Calculated properties

Formula, Space group, Case, Functional, Remark, Result
F/a-HfO2 at 6.7 F atoms nm⁻², -, "intact adsorbed F2, areal coverage of 0.84 per square nanometer", r²SCAN on r²SCAN+rVV10 geometries, "one small patch, and a learned potential made the glass; the surface is metastable, as it has a lower form; partly dissociated, with a bond stretched by over 18%; at best metastable, as a reacted form is lower", shift of the vacuum level by the adsorbate (relative to the adsorbate-free surface) 0.35 eV
wurtzite ZnO, P63mc, "Si on Zn's site next to interstitial H, net spin 1 μB at charge +2 and 0 μB at charge +1", DFT-r2SCAN, one charge is never the lowest (negative U); the pair isn't bound at some charges; such values missed their lab check, "effective phonon energy (charge +2, along the +2/+1 configuration coordinate) 35 meV; relaxation energy (charge +1, from the geometry of charge +2) 0.86 eV; Huang Rhys factor (charge +1, from the geometry of charge +2) 16; effective phonon energy (charge +1, along the +2/+1 configuration coordinate) 50 meV"
"GaN(0001), with OH on three in four of the top Ga atoms and H2O on the rest", -, "C atom (in C6H8N, which has no bond to the surface; bonded to 2 C and N) of reacted aniline (turned into C6H8N (with H from the slab, with no bond to the surface)), coverage 0.95 per nm²", PBEsol ΔSCF on r²SCAN+rVV10 geometries, "not checked against measurements; the slab has an unscreened polarization field; the surface is metastable, as it has a lower form; other products may be lower", core-level C 1s binding-energy shift (relative to C bonded to N and 2 C in gaseous aniline) -0.17 eV
the reaction CH2CCH* + O* → CHCCH* + OH* on Rh(100), -, -, RPBE//rev-vdW-DF2, -, activation barrier from the separately adsorbed reactants 1.06 eV
intermediate of the gas-phase protolysis IrCl(CO)3 + CH3CH(CH3)OH → Ir(CH3CH(CH3)O)(CO)3 + HCl, -, "singlet, whose only reacting bonds are the old H-O and the new Ir-O, off the path", ωB97X-D3(BJ), -, H-Cl distance (bond that the reaction forms) 1.80 Å; H-Cl Mayer bond order (bond that the reaction forms) 0.33
low-cristobalite SiO2(101) carrying 4.9 single (Q³) SiOH groups per 100 Å², -, "reaction Al-O-H* + Sn(NMe2)4 → Al-O-Sn(NMe2)3* + HNMe2 (next cycle's ligand exchange; following O-H* + AlMe3 → O-AlMe2* + CH4 and then O-AlMe2* + H2O → O-AlMe(OH)* + CH4 and then O-AlMe(OH)* + H2O → O-Al(OH)2* + CH4; the grafted Al is bonded to one O and one OH of the surface), slab area 1.63 nm² per cell", HSE06-D3(BJ)//r²SCAN+rVV10 with a ωB97M-V cluster correction, r2SCAN+rVV10 missed its lab check on barriers; a barrierless path may exist; a lower path may exist; the starting surface has a lower form, "activation barrier (from the adsorbed state) 0.37 eV; transition-state energy (relative to the separated reactants) -1.29 eV; reverse barrier (from the adsorbed products) 0.70 eV; overall barrier (largest rise from any state to a later one, desorption included) 0.73 eV"
monoclinic ZrO2, "P21/c, no. 14", "vacancy–Mg defect pair (V_O–Mg_Zr), charge +1, spin 1/2, on the O site with 3 Zr at a mean 2.09 Å, about C1 symmetry, nucleus: Mg with 6 O at 2.06 to 2.19 Å, part of the defect, 2.19 Å from the atom with the most spin", PBEsol on HSE06 geometries, this charge is never the stable one, quadrupole coupling eQVzz/h of ²⁵Mg -7.28 MHz; net spin on the atom (in its Voronoi cell) -0.003 electrons
"short-circuited metal-insulator-metal stack (metal: Pt(111), insulator: wurtzite AlN(0001))", -, "8 cation planes thick, fcc Pt strained to fit the film, abrupt single-domain model, with 1 N removed and 1 O added for each outermost cation at its top interface, polarized away from the top interface", LDA on r²SCAN+rVV10 geometries, not checked against measurements; an electrode reconstructed; an electrode reconstructed in the reference capacitor, shift of the top interface's electron barrier from the stoichiometric interface's -0.64 eV
amorphous In-Ga-Zn-O (In:Ga:Zn = 1:1:2), -, "O atom (neighbours Ga at 1.94 Å (which has 4 O), In at 2.10 Å (5 O), In at 2.16 Å (6 O); 1.68 Å from the defect) at an O vacancy (charge +2; the missing O was bonded to 4 In; nearest metals In at 2.3 Å, In at 2.4 Å, In at 2.4 Å, Zn at 2.8 Å and In at 3.3 Å)", r²SCAN with a full core hole, such values missed their lab check; a learned potential made the glass; includes a lasting rearrangement of the glass, shift of the onset of the O K-edge absorption (relative to the same atom without the defect) -0.69 eV; shift of the centroid of the O K-edge absorption (relative to the same atom without the defect) -0.30 eV
bulk SiGe (F-43m) in which 3.12% of the silicon sites are occupied by manganese (impurity density 7.3×10²⁰ cm⁻³), -, "atomically ordered alloy, neutral dopants on a regular lattice, r2SCAN cell of the dopant-free crystal, SOC off", HSE06 on r²SCAN geometries, not checked against measurements, energy of the conduction valley at L relative to the band edge (undoped host) 0.427 eV; change on doping in the energy of the conduction valley at L relative to the band edge 0.028 eV
W(110)-(2×1) with 0.5 ML of O in threefold hollow sites, -, "C atom (in CH3O; bonded to 3 H and O) of the adsorbed product of the step MeOH → OMe* + H* (MeOH dissociates at a bond to H), areal coverage of 0.88 per square nanometer", r²SCAN on r²SCAN+rVV10 geometries, the product may have lower forms, "Bader charge of C (ground state) 0.41 e; Bader charge of C (with the core hole, counting its charge) -0.66 e; adsorbate's gain of Bader electrons with the core hole (which overstates the charge transfer) 0.43"
cubic Y2O3, "Ia-3, no. 206", "H–H defect pair (H_i–H_i), charge -1, spin 1/2, about C3 symmetry, nucleus: Y with 6 O at 2.26 to 2.32 Å and 1 H at 2.46 Å, 2.46 Å from the atom with the most spin, mean of 3 alike", DFT-HSE06, this charge is never the stable one; the isotropic part lacks core polarization, principal ⁸⁹Y hyperfine value (smallest in size) 7.35 MHz; principal ⁸⁹Y hyperfine value (middle in size) 7.95 MHz; principal ⁸⁹Y hyperfine value (largest in size) 8.04 MHz
"hydroxyl-terminated α-Al2O3(0001), 15.3 bridging OH per nm²", -, "reaction O-H* + O-SiCl3* → (O)2SiCl2* + HCl (later ligand exchange; following O-H* + SiCl4 → O-SiCl3* + HCl; the grafted Si is bonded to one O of the surface), periodic surface cell, 1.37 nm²", RPBE//r²SCAN+rVV10, not checked against measurements, "reaction energy (to the separated products, at the best site found) 0.24 eV"
InP, "F-43m, no. 216", "Ga substituting for In at the P core of a 30° Shockley partial, Burgers vector 1/6⟨112⟩, line along ⟨110⟩, glide plane (111), core structure: glide set, with its core atoms paired along the line, one defect per 16.7 Å of line", DFT-r2SCAN, this method missed its lab check in Si, "binding energy to the dislocation (positive if they attract, charge 0) 0.15 eV"
gaseous GaHMeCl, -, name: chlorohydrido(methyl)gallium, binary-encounter-Bethe (BEB) theory on G0W0 levels//ωB97X-D3(BJ), this method missed its lab check, peak total electron-impact ionization cross section 10.0 Å²
clean (111) surface of copper, -, "surface Cu atom (bonded to 9 Cu, and to As of the adsorbate; 0.1 Å above the adsorbate-free surface's top heavy atom) beside intact adsorbed As(NMe2)3, areal coverage of 1.14 per square nanometer", RPBE ΔSCF on r²SCAN+rVV10 geometries, "its lab check passed, but had no case like this", "core-level Cu 2p3/2 binding energy (from the Fermi level, calibrated to one measured line) 933.07 eV; core-level Cu 2p3/2 binding-energy shift (relative to the substrate's own line) 0.26 eV"